First-principles data

KMn2As2 (I4/mmm), Co substituting for Mn, 1 in 10
functional: DFT-PBE
a-axis lattice constant: 3.956 Å
unit cell dimension c: 14.05 Å
mean distance between the dopant and its 4 nearest neighbours: 2.364 Å
relative change in mean atomic volume: -0.377 %

CaHgGeSb$_2$ (P-6m2)
functional: DFT (r2SCAN)
a-axis lattice constant: 4.547 Å
unit cell dimension c: 17.18 Å